* monoclinic HfO2(010) between W(110) electrodes, W atom (bonded to 1 O at 2.04 Å and 10 W at 2.63 to 3.36 Å; in the electrode's outer plane) in a stack: PBEsol ΔSCF on r2SCAN geometries (remark: atoms' shifts narrowly missed their lab check; one small model of the interface) core-level W 4f7/2 binding energy (from the Fermi level, calibrated to one measured line) 31.26 eV, core-level W 4f binding-energy shift (relative to the mean line inside the electrode) 0.17 eV, initial-state part of the W 4f shift (relative to the mean line inside the electrode) 0.25 eV, final-state (screening) part of the W 4f shift (relative to the mean line inside the electrode) -0.08 eV
* Mo (Im-3m), suspended (100)-oriented film, 0.16 nm in thickness,, 1 ML thick: RPBE on rescaled r2SCAN geometries (remark: not checked against measurements; the relaxation wasn't fully converged) excess energy over the bulk crystal (0 K) 4.489 eV/atom, excess energy per nominal surface area (0 K) 3.57 J/m²
* Ag (Fm-3m), substitutional Nb solute on the Ag site at a coherent (111) twin boundary: r²SCAN magnetic moment of Nb (on the site nearest the fault plane) 1.59 μB, magnetic moment of Nb (far from the fault) 1.45 μB
* amorphous Si3N4 functionalized with NH2 (4.3/nm²) and NH (4.3/nm²), etch step (*N)SiF3 + H2O(g) → *NH + SiF3(OH)(g) (H2O breaking the last Si-N back bond; once the site has reacted with 2 HF; the site also has a dative bond to *NH2), Si site, nearest neighbors before the step: F 1.61 Å, F 1.61 Å, F 1.63 Å, N 1.73 Å, N 2.15 Å, bond broken: 1.73 Å, cell area: 1.16 nm²: HSE06-D3(BJ)//r2SCAN+rVV10 (remark: not checked against measurements; one patch of a glass that a learned potential made; one site of one small amorphous model; the surface is metastable, as it has a lower form) adsorption energy before reaction (negative if bound) -0.42 eV
* metal-insulator-metal stack (amorphous HfO2, TiN(001) electrodes, O excess of 5.2 atoms/nm²), O atom (bonded to 1 Ti at 1.74 Å and 1 Hf at 2.12 Å with an angle of 151°; 1.7 Å from the defect's centre; 1.9 Å into the amorphous HfO2 from the electrode's outer plane) at a Ti vacancy (in the electrode's outer plane) in a stack: PBEsol ΔSCF on r2SCAN geometries (remark: atoms' shifts narrowly missed their lab check; one small model of the interface; the stack has a lower, rebuilt form; atoms move off their sites; the shift's zero is unsure by a few tenths of an eV) core-level O 1s binding-energy shift (relative to the mean line 3 to 5.5 Å from the metal in the amorphous HfO2 without the defect) -0.72 eV, initial-state part of the O 1s shift (relative to the mean line 3 to 5.5 Å from the metal in the amorphous HfO2 without the defect) -0.11 eV, final-state (screening) part of the O 1s shift (relative to the mean line 3 to 5.5 Å from the metal in the amorphous HfO2 without the defect) -0.61 eV
* one Mo atom on free-standing monolayer h-BN with a four-atom hole (one N and its three neighbours) whose 6 rim atoms each carry one H: rev-vdW-DF2 on r2SCAN+rVV10 geometries (remark: not checked against measurements; assumes that the spin changes freely) barrier to pass through the sheet from where it lands 1.15 eV
* free-standing (111)-cut slab of Pbca TiO2 (brookite) containing 3 layers of metal atoms, Miller indices referred to a 9.2 × 5.4 × 5.1 Å cell, clean surface: r2SCAN+rVV10 (remark: not checked against measurements; the k-mesh can miss a band edge) electron affinity (from the bulk band edge, mean of both faces) 4.75 eV
* H at an interstitial site in a-In2O3, N = 180 atoms, sample 7: HSE06 (relaxed in HSE06) (remark: a learned potential made the glass; not checked against measurements; the RPA puts such levels lower in energy; corrected for the glass's own relaxation) transition level below conduction band (+1/-1, between each charge's most stable site, counting only the hydride at -1) -1.35 eV, transition level below conduction band (+1/-1, between each charge's most stable site) -0.87 eV
* Si–C bond cleavage by HF in the low-k organosilicate cluster model Si(OSiH3)2(OH)-CH3 in aqueous solution, extra explicit waters: 3, etchant: 1 M, mechanism: associative: ωB97M-V/SMD//B3LYP-D4 (remark: this method missed its lab check) electronic energy of the reactant complex relative to the separated reactants -34.6 kJ/mol, electronic energy of the first transition state relative to the separated reactants (Si-F forms and 2 H transfers) 5.9 kJ/mol, electronic energy of the intermediate relative to the separated reactants (adduct) -6.9 kJ/mol, electronic energy of the second transition state relative to the separated reactants (Si-C breaks and H transfer) 104.5 kJ/mol, electronic energy of the product complex relative to the separated reactants -137.0 kJ/mol
* pseudomorphic Zn on Au(110): r2SCAN+rVV10 biaxial misfit strain (positive if stretched) (against fcc (110) at the same volume per atom) 6.6 %
* α-cristobalite SiO2(101) slab with single (Q3) silanols at a coverage of 4.9 nm⁻², C atom (in C6H17N2OZr; bonded to 3 H and C; one of 2 alike) of the adsorbed product of the step O-Zr(NEtMe)3* + H2O → O-Zr(NEtMe)2(OH)* + HNEtMe (earlier: Zr(NEtMe)4 binds at O-H and loses NEtMe as HNEtMe), surface coverage 0.61 nm⁻²: r2SCAN on r2SCAN+rVV10 geometries (remark: the product may have lower forms) Bader charge of C (ground state) 0.12 e, Bader charge of C (with the core hole, counting its charge) -1.08 e, adsorbate's gain of Bader electrons with the core hole (which overstates the charge transfer) 0.05, range of the initial-state C 1s shifts over the like atoms (highest less lowest) 0.26 eV
* two-atom system of uncharged Pb and Bi in free space, lowest-energy electronic state found: scalar-relativistic r2SCAN energy of the next electron configuration found above the lowest (2.6 Å apart) 0.22 eV
* dissociation of adsorbed SiBr3N(CH3)2 into adsorbed N(CH3)2 and SiBr3 on the Si-terminated C54 TiSi2(111) surface: RPBE//rev-vdW-DF2 (remark: not checked against measurements) reaction energy (each species adsorbed separately) -0.32 eV
* fluorosilicate glass (SiOF) with 7% F (modelled as Si36F8O68), reaction Si-O + H2O → Si-OH + H-O of one molecule with one Si-O bond, at one 1.63 Å bond picked as typical, with the attacked Si bonded to 4 O, and the leaving O to 2 Si at an angle of 130° to the bond, with the molecule beside it, before it reacts: r2SCAN+rVV10 (remark: the glass is a bond-switching model) Bader charge of the attacked Si 3.27 e, Bader charge of the leaving O -1.63 e, Bader charge of the molecule's O -1.30 e, Bader charge of the transferred H 0.63 e
* amorphous-phase InGaZnO4, O atom (bonded to 3 In, 1 Ga and 1 Zn; to 2 In, 1 Ga and 1 Zn without the defect; 3.92 Å from the defect) at interstitial H (charge -1; as a hydroxyl; nearest metals Zn at 2.6 Å, Ga at 2.7 Å, In at 2.7 Å, Zn at 2.8 Å and Ga at 2.8 Å): LAK on r2SCAN geometries (remark: such values missed their lab check; a learned potential made the glass; metals trap two of the electrons, and in HSE06 such forms are almost never as stable as charge +1) quadrupole coupling C_Q of ¹⁷O -2.75 MHz
* atomic F adsorbed on fluorinated α-Al2O3(0001), with 5.1 terminal F and 5.1 bridging F per nm², coverage of 0.73 nm⁻²: r2SCAN+rVV10 (remark: not checked against measurements; a bond of the surface opens) adsorption energy (negative if bound) -1.39 eV, adsorption energy (against half a free F2 molecule) -0.52 eV